Computed values

V2PdC (vanadium palladium carbide) (space group R-3m) by DFT-r2SCAN -> plasma frequency ω_p 5.25 eV, rms electron group velocity at E_F 4.29 ×10⁵ m/s, bulk resistivity × electron mean free path 8.01 ×10⁻¹⁶ Ω m², smallest principal plasma frequency 3.42 eV, ω_p,max 5.96 eV, ρλ product along the best axis 6.28 ×10⁻¹⁶ Ω m²